Simulation summary

Compound	Case	Theory	Remark	Gibbs energy of the product complex relative to the separated reactants (25 °C) [kJ/mol]
breaking of the Ge-Si bond in a cluster model of SiGe, Ge(SiH3)(OH)2-SiH3, on reaction with F⁻ in the aqueous phase	4 further explicit waters, etchant at 1 mol/L, associative path	r2SCAN-D4/SMD//B3LYP-D4	this method missed its lab check	-3.2